Computed values

* W2Zr2S6TeSe, two-dimensional structure: DFT (PBE) (remark: doubtful: it includes the strain energy of another functional's geometry) energy of mixing from WZrS3Se and WZrS3Te as such sheets -1.466 meV/atom